Simulation summary

rev-vdW-DF2 run on MoOF3(a) → MoF3(a) + O(a) on the Mo(111) facet finished: molybdenum-oxygen distance in the activated complex (bond being broken) = 2.69 Å, rigid-slab imaginary frequency at the first-order saddle point, given as a positive number = 173 cm⁻¹, total net Bader charge of the adsorbed species in the TS geometry = -2.10 e, zero-point vibrational energy correction to the forward reaction barrier = -0.02 eV